Calculated properties

MgZn2P2 (P-3m1, No. 164) was studied in r2SCAN+rVV10, where its formation energy equals -0.48 eV atom⁻¹.
Within r2SCAN+rVV10, YSbSe3 (Pnma, No. 62) is found to have a static relative permittivity of 30.5.
Within r²SCAN, Mg3Hg2Se5 (C2, No. 5) (remark: without LO-TO splitting) is found to have a maximum zone-center phonon frequency (no LO-TO splitting) of 289 1/cm.
Within r²SCAN, CaPo (Fm-3m) is found to have a lattice contribution to the thermal conductivity at room temperature, maximized over direction (Boltzmann equation, r2SCAN functional) of 8.06 W/(m·K).
Within an optimally tuned hybrid (PBE-based), Tl2Re3S6 (C2/c, No. 15) is found to have a tuned SR EXX fraction of 19.3 % and a spatial spread of the Wannier orbital on which the hybrid functional is tuned of 2.97 Å².
Within AMSET, without screening, in r2SCAN with spin-orbit coupling, Ag2ZnIn2S5 (C2221) (temperature: 900, carriers: holes, doping: 19) is found to have an AMSET-calculated hole mobility μ_h at 900 K of 2 cm2/V·s, a p-type Seebeck coefficient S (10¹⁹ cm⁻³, 900 K, AMSET) of 558 uV/K and an AMSET power factor S²σ at optimal hole doping at 900 K of 5.2 μW/(cm K²).
Within r2SCANh, CdZn3S4 (Pmn21, No. 31) (remark: without LO-TO splitting) is found to have a maximum zone-center phonon frequency (no LO-TO splitting) of 338 1/cm.
Within r²SCAN, Ba2V2O7 (P-1) is found to have a phonon mean free path at 50% cumulative lattice thermal conductivity at room temperature (BTE, r2SCAN) of 11.9 nm and a r2SCAN BTE 4ph share of heat-carrying phonon scattering at room temperature of 13.5 %.
Within r2SCAN+rVV10, the (100) surface of SnIrTe (P21/c) is found to have a surface energy of 1.01 J/m².
Within r²SCAN, Fe2TiO5 (Cmc21, No. 36) is found to have a formation energy of -2.29 eV atom⁻¹. Experiment gives Fe2TiO5 (pseudobrookite, Cmcm) a formation enthalpy of -1753.5 kJ/mol (298 K).
Within r²SCAN, LaHfPd6 (P4/mmm) is found to have a formation energy of -0.85 eV atom⁻¹.
Within HSE, Cu2HgGeTe2Se2 (C2, No. 5) is found to have a calculated bandgap energy of 0.42 eV.